Computed values

Compound & Symmetry & Theory & Remark & Result \\
\hline
MnP-type ruthenium arsenide & - & DFT (r2SCAN) & metallic, and in good metals electrons carry most of the heat & bulk-to-shear modulus ratio 2.21; longitudinal speed of sound 5.61 km s⁻¹; transverse wave speed c$_T$ 2.98 km s⁻¹; mean sound speed 3.33 km s⁻¹; Θ$_D$ 400 K; minimum lattice contribution to the thermal conductivity 1.0 W/mK \\
orthorhombic Ag$_2$Mg & Cmcm, #63 & DFT (r2SCAN) & - & Bader volume averaged over Mg sites 6.3 Å³; Bader volume averaged over Ag sites 23.4 Å³ \\
monoclinic NpAlNaO$_5$ & C2/c, #15 & r²SCAN+U & - & atomic volume 13.9 Å^3/atom \\
monoclinic Pu$_2$CeCs$_3$Te$_6$ & C2/m, #12 & r²SCAN+rVV10 & - & net magnetization 0.92 μB/atom \\
monoclinic Sn$_2$SiS$_4$ & P2$_1$/m, #11 & r²SCAN+rVV10 & - & band-gap shift per unit pressure -107 meV/GPa; theoretical bandgap volume deformation potential α$_V$ 2.38 eV; K 22.2 GPa \\
monoclinic MnPbSr$_2$Br$_8$ & P2/m, #10 & r²SCAN+U+rVV10 & - & largest sphere-integrated spin magnetic moment 4.59 μB \\
tetragonal ScY$_4$Te$_5$ & I4/mmm, #139 & r²SCAN+rVV10 & - & G 28.6 GPa; modulus of elasticity 75.1 GPa; Poisson's coefficient ν 0.31; calculated density 6.11 g/cm3; K 66.3 GPa; elastic anisotropy (universal index) 1.8 \\
tetragonal FeCrYSi$_2$ & I-4m2, #119 & DFT (r2SCAN) & - & PDOS(E$_F$) of yttrium 4d orbitals per eV per atom of Y 0.36; PDOS(E$_F$) of chromium 3d orbitals per eV per atom of Cr 0.63; PDOS(E$_F$) of iron 3d orbitals per eV per atom of Fe 0.57; PDOS(E$_F$) of silicon 3p orbitals per eV per atom of Si 0.10 \\
orthorhombic Zn$_4$Ag$_5$Ca$_2$ & Immm, #71 & DFT (r2SCAN) & - & ε$_1$ at 633 nm -16; Im(ε) at 633 nm 12 \\
monoclinic EuNaPS$_4$ & P2$_1$/m, #11 & DFT (r2SCAN) & - & band-gap shift per unit pressure -68.3 meV/GPa; theoretical bandgap volume deformation potential α$_V$ 1.24 eV; theoretical volume deformation potential of the minimum direct band gap 1.09 eV; d ln μ/d ln V of the magnetic moment μ 0.00; K 18.1 GPa \\
tetragonal In$_7$AuBa$_2$ & P4mm, #99 & DFT (r2SCAN) & - & shortest Au–In bond length 2.73 Å; d$_{NN}$(In–In) 2.85 Å; shortest Ba–In bond length 3.68 Å \\
La5Au2Ge2 & Cmce & DFT (r2SCAN) & - & electron occupation of the 4s subshell per germanium atom 1.4; mean energy of the filled germanium 4s states measured from the Fermi level -7.90 eV; electron occupation of the 4p subshell per germanium atom 2.9; mean energy of the filled germanium 4p states measured from the Fermi level -1.79 eV \\
perovskite RhGdO$_3$ & - & DFT (r2SCAN) & - & atomic volume 11.7 Å^3/atom \\
orthorhombic Cr$_2$LaCaO$_6$ & Pmn2$_1$, #31 & r²SCAN+U & - & La NQCC (absolute value) 54.8 MHz; max. NQR freq. (La) 11.6 MHz; main component V$_{zz}$ of the EFG tensor at Cr -6.10 ×10²¹ V/m²; EFG asymmetry parameter η at the Cr site 0.30; Cr NQCC (absolute value) 22.1 MHz; max. NQR freq. (Cr) 11.2 MHz \\
Ra2UF8 & C2/m & r²SCAN+U & - & effective valence band density of states (300 K) 1.1e+21 cm^-3; VB1–VB2 splitting in the spin channel of the VBM 0.13 eV; energy separation between the spin-up and spin-down valence-band maxima 2.50 eV \\
tetragonal Ga$_9$PdSc$_2$ & P4/mmm, #123 & DFT (r2SCAN) & - & electron occupation of the 3d subshell per scandium atom 2.1; mean energy of the filled scandium 3d states measured from the Fermi level -2.32 eV; electron occupation of the 4d subshell per palladium atom 9.3; mean energy of the filled palladium 4d states measured from the Fermi level -3.71 eV; electron occupation of the 4s subshell per gallium atom 1.1; mean energy of the filled gallium 4s states measured from the Fermi level -6.46 eV \\
Rb2ZnCoF6 & Fm-3m & hybrid DFT (HSE06) & - & theoretical smallest direct band-gap energy E$_g$,dir 5.19 eV \\
orthorhombic Sn$_2$Ca$_5$As$_6$ & Pbam, #55 & r²SCAN+rVV10 & - & conduction-band effective mass 0.20 m₀ \\
rhombohedral SnCaK$_2$Br$_6$ & R3, #146 & r²SCAN+rVV10 & - & formation enthalpy -1.71 eV/atom \\
orthorhombic AgCsS$_4$ & P2$_1$2$_1$2$_1$, #19 & r²SCAN+rVV10 & - & d$_{NN}$(S–S) 2.05 Å; shortest Ag–S bond length 2.51 Å; shortest Cs–S bond length 3.47 Å \\
GdCd2 & P6/mmm & DFT (r2SCAN) & - & C$_{abs}$/V of a small sphere in water (400–700 nm) 22 μm²/μm³; C$_{abs}$/V of a small sphere in water (700–1350 nm) 5.5 μm²/μm³ \\
Mg3Pd2Sn2 & C2/m & DFT (r2SCAN) & - & hyperbolic bandwidth 0.00 eV; mean imaginary part of the interband dielectric function from 800 to 2500 nm 26 \\
monoclinic MoRbBr$_6$ & C2/c, #15 & hybrid DFT (HSE06) & - & theoretical electronic band gap 1.06 eV \\
Ca3Ce2ThP6 & C2/m & r²SCAN+rVV10 & - & m*$_{DOS}$ (electrons) 17 m₀; N$_C$ (300 K) 1.8e+21 cm^-3; energy separation to the next conduction band 0.00 eV; effective mass of holes 1.2 m₀; hole density-of-states effective mass 1.8 m₀; effective valence band density of states (300 K) 6.3e+19 cm^-3 \\